DFT results

compound & symmetry & case & theory & result \\
\hline
InTe & Fm-3m & at 4 GPa & PW91 & electronic density of states near the Fermi level (within about 0.2 eV) 0.442 states/eV per atom; Fermi velocity averaged over the Fermi surface 10.38 10⁵ m/s \\
Ti2RuC & P63/mmc & - & r2SCAN meta-GGA & electronic density of states near the Fermi level (within about 0.2 eV) 0.695 states/eV per atom \\
copper dialuminide (CuAl$_{2}$) & P$\bar{3}$m1, #164 & keeping the NiAl$_{2}$ lattice & DFT (PBEsol) & electronic density of states near the Fermi level (within about 0.2 eV) 0.259 states/eV per atom; direction-averaged Drude plasma frequency 7.658 eV; ħω_p,ab 8.361 eV; intraband plasma energy for polarisation parallel to the c axis 6.008 eV; product of resistivity and electron mean free path, averaged over directions 9.784 10⁻¹⁶ Ω m²; (ρλ)_ab 8.626 10⁻¹⁶ Ω m² \\
breithauptite (nickel antimonide) & - & pressure: 10 GPa & DFT-LDA & electronic density of states near the Fermi level (within about 0.2 eV) 0.449 states/eV per atom \\
N$_{2}$SiTi$_{3}$ & Amm2, #38 & - & r2SCAN meta-GGA & electronic density of states near the Fermi level (within about 0.2 eV) 0.556 states/eV per atom; Voigt–Reuss–Hill shear modulus 34.17 GPa; E$_{VRH}$ 95.68 GPa; direction-averaged Drude plasma frequency 3.033 eV; product of resistivity and electron mean free path, averaged over directions 16.09 10⁻¹⁶ Ω m²; Voigt-Reuss-Hill Poisson ratio ν$_{VRH}$ 0.400 \\
intermetallic AlCu & P6$_{3}$/mmc, #194 & - & vdW-DF-cx & electronic density of states near the Fermi level (within about 0.2 eV) 0.245 states/eV per atom; Fermi velocity averaged over the Fermi surface 7.881 10⁵ m/s \\
Ga$_{2}$Ge (gallium germanide) & I4/mcm, #140 & - & DFT (PBEsol) & electronic density of states near the Fermi level (within about 0.2 eV) 0.391 states/eV per atom; direction-averaged Drude plasma frequency 8.574 eV; ħω_p,ab 7.979 eV; intraband plasma energy for polarisation parallel to the c axis 9.654 eV; product of resistivity and electron mean free path, averaged over directions 8.046 10⁻¹⁶ Ω m²; (ρλ)_ab 9.014 10⁻¹⁶ Ω m² \\
InBP2 & R3m & - & DFT (PBE) & electronic density of states near the Fermi level (within about 0.2 eV) 0.057 states/eV per atom \\
intermetallic RuCuTi$_{2}$ & P4/mmm, #123 & keeping the RuCuAl$_{2}$ lattice & r2SCAN meta-GGA & electronic density of states near the Fermi level (within about 0.2 eV) 0.825 states/eV per atom; Fermi velocity averaged over the Fermi surface 2.992 10⁵ m/s; direction-averaged Drude plasma frequency 4.469 eV; ħω_p,ab 4.153 eV; intraband plasma energy for polarisation parallel to the c axis 5.042 eV; product of resistivity and electron mean free path, averaged over directions 9.025 10⁻¹⁶ Ω m² \\
hcp Y & P63/mmc & at 1.5 GPa & PW91 & electronic density of states near the Fermi level (within about 0.2 eV) 1.960 states/eV per atom; Fermi velocity averaged over the Fermi surface 2.620 10⁵ m/s \\
AsNbSi & P4/nmm, #129 & pressure: 6 GPa & DFT (PBE) & electronic density of states near the Fermi level (within about 0.2 eV) 0.195 states/eV per atom \\
half-Heusler magnesium silver antimonide & - & - & DFT-LDA & electronic density of states near the Fermi level (within about 0.2 eV) 0.159 states/eV per atom; Fermi velocity averaged over the Fermi surface 7.302 10⁵ m/s \\
YAu2 & I4/mmm & - & WC & electronic density of states near the Fermi level (within about 0.2 eV) 0.362 states/eV per atom; Fermi velocity averaged over the Fermi surface 6.450 10⁵ m/s \\
intermetallic BeNi & Pm$\bar{3}$m, #221 & - & WC & electronic density of states near the Fermi level (within about 0.2 eV) 0.475 states/eV per atom; Fermi velocity averaged over the Fermi surface 4.540 10⁵ m/s \\
Zr$_{2}$HfC (zirconium hafnium carbide) & P6$_{3}$/mmc, #194 & - & WC & electronic density of states near the Fermi level (within about 0.2 eV) 0.526 states/eV per atom \\
aluminum (Al) & I4$_{1}$/amd, #141 & - & PW91 & electronic density of states near the Fermi level (within about 0.2 eV) 0.502 states/eV per atom; Fermi velocity averaged over the Fermi surface 13.60 10⁵ m/s \\